{"formula": "In3GaAl4P6As2", "sg": "Cm", "xc": "HSE06", "remark": "doubtful: it includes the strain energy of another functional's geometry", "energy of mixing from Ga2Al2P3As and In2Al2P3As in the Amm2 structure [meV/atom]": 7.888}